{"formula": "m-HfO2", "case": "S dopant on an O site paired with interstitial Cu, charge 0, spin 1/2, on the O site with 3 Hf at a mean 2.08 Å, about C1 symmetry, nucleus: Cu with 2 O at 1.98 to 2.31 Å, 1 S at 2.20 Å and 4 Hf at 2.65 to 2.84 Å, part of the defect and with the most spin", "xc": "PBEsol on HSE06 geometries", "remark": "this charge is never the stable one", "net spin on the atom (in its Voronoi cell) [electrons]": 0.260}
{"formula": "3C-SiC", "sg": "F-43m", "case": "interstitial Si, 3C polytype, charge +3, spin 1/2, about C3v symmetry, nucleus: Si with 4 C at 1.82 to 1.83 Å and 6 Si at 2.38 to 2.40 Å, part of the defect and with the most spin", "xc": "DD-PBE0 on HSE06 geometries", "remark": "the cell is far too small for this state", "net spin on the atom (in its Voronoi cell) [electrons]": 0.030}
{"formula": "tetragonal rutile SnO2", "case": "Pd dopant on a Sn site, charge -1, spin 1/2, about C2h symmetry, nucleus: Sn with 6 O at 2.05 to 2.09 Å, 3.68 Å from the atom with the most spin, mean of 2 alike", "xc": "PBEsol on HSE06 geometries", "net spin on the atom (in its Voronoi cell) [electrons]": 0.002}
{"formula": "wurtzite GaN", "sg": "P63mc", "case": "interstitial Ir, charge 0, spin 1/2, about Cs symmetry, nucleus: Ga with 4 N at 1.91 to 2.06 Å and 1 Ir at 2.43 Å, 2.43 Å from the atom with the most spin, mean of 2 alike", "xc": "DD-PBE0 on HSE06 geometries", "net spin on the atom (in its Voronoi cell) [electrons]": 0.011}
{"formula": "zinc-blende SiGe", "sg": "F-43m", "case": "Nb on Si's site, an ordered alloy, charge 0, spin 1/2, about D2d symmetry, nucleus: Si with 4 Ge at 2.40 Å, 3.95 Å from the atom with the most spin, mean of 4 alike", "xc": "DD-PBE0 on HSE06 geometries", "net spin on the atom (in its Voronoi cell) [electrons]": -0.002}
{"formula": "zincblende GaP", "sg": "F-43m", "case": "Si dopant on a Ga site paired with a Si dopant on a Ga site, charge +1, spin 1/2, about C2v symmetry, nucleus: P with 4 Ga at 2.34 to 2.36 Å, 5.9 Å from the atom with the most spin, mean of 2 alike", "xc": "DD-PBE0 on HSE06 geometries", "net spin on the atom (in its Voronoi cell) [electrons]": 0.022}
{"formula": "diamond cubic Si", "sg": "Fd-3m", "case": "substitutional Se atom paired with a substitutional Sn atom, charge +1, spin 1/2, about C3v symmetry, nucleus: Si with 4 Si at 2.35 to 2.36 Å, 8.15 Å from the atom with the most spin, mean of 3 alike", "xc": "HSE06", "remark": "probably depends on the cell's size", "net spin on the atom (in its Voronoi cell) [electrons]": 0.003, "net s spin on the atom (in its PAW sphere) [electrons]": 0.001, "net p spin on the atom (in its PAW sphere) [electrons]": 0.001}
{"formula": "ZB InP", "case": "Si dopant on an In site paired with a P vacancy, charge +1, spin 1/2, about Cs symmetry, nucleus: In with 4 P at 2.54 to 2.61 Å, 4.03 Å from the atom with the most spin, mean of 2 alike", "xc": "DD-PBE0 on HSE06 geometries", "net spin on the atom (in its Voronoi cell) [electrons]": 0.028}